First-principles data

Compound & Case & Functional & Remark & Result \\
\hline
clean W(110) & C atom (bonded to 2 H and 2 C; one of 2 alike) of intact adsorbed BuOH, coverage 0.88 per nm² & r²SCAN+rVV10 & - & bond length C-H 1.10 Å; bond length C-C 1.52 Å; height above the adsorbate-free surface's top heavy atom 3.7 Å \\
surface reaction SiH3OC(CH3)(CHC(CH3)(O))(ads) → SiH2OC(CH3)(CHC(CH3)(O))(ads) + H(ads) on CsCl-type RuSi(110) with Ru/Si termination & - & RPBE//rev-vdW-DF2 & it probably has a faster way to split & energy of the transition state relative to the gas-phase reactant 0.05 eV \\
amorphous SiO2 after drying, with 1.4 free OH/nm² and exposed, strained Si centers & surface Si atom (bonded to 4 O, and to O of the adsorbate; 1.5 Å below the adsorbate-free surface's top heavy atom) beside intact adsorbed acetone, coverage 0.69 per nm² & HSE06 ΔSCF on r²SCAN+rVV10 geometries & its lab check passed, but had no case like this; one small patch, and a learned potential made the glass; the surface is metastable, as it has a lower form; at best metastable, as a reacted form is lower & core-level Si 2p3/2 binding energy (from the vacuum level of the adsorbate-free surface, calibrated to one measured line) 109.58 eV; core-level Si 2p3/2 binding-energy shift (relative to the substrate's own line) 0.73 eV \\
aqueous-phase Si–O bond scission via O-attack of NH2OH on the SiO2 model cluster Si(OH)2F-OSi(OH)3 & 3 further explicit waters, etchant at 1 mol/L, associative path & r²SCAN-D4/SMD//B3LYP-D4 & this method missed its lab check; the change with temperature is unreliable & log10 of the Eyring rate per bond in s⁻¹ (80 °C, 1 mol/L of etchant) 1.4 \\